{"compound": "gaseous IrF5", "method": "ωB97M-V//ωB97X-D3(BJ)", "remark": "a ground state's spin is unsure; strong spin-orbit coupling is left out", "energy of the quintet relative to the triplet [kJ/mol]": 29.1}
{"compound": "gaseous Ta(NMe2)", "method": "ωB97M(2)//PBE0-D3(BJ)", "energy of the quintet relative to the triplet [kJ/mol]": 35.4, "energy of the broken-symmetry singlet relative to the triplet [kJ/mol]": 31.0}